* ordered Cd0.25Hg0.75S in P-43m: TM ΔE_f -0.23 eV per atom